Task: estimate the r²SCAN result for a freestanding 4.28-nm-thick (010)-oriented thin film of TiSi2 (Cmcm, #63) (31-atomic-layer slab, Si-terminated on both sides, unrelaxed spacing of 1.99 Å to the subsurface Ti layer, T = 300 K, transport along [100], projected onto atomic spheres).
Answer: G_surf/G_total (ballistic, surface states having over 75% of their weight within 5 Å of the surface) 28 %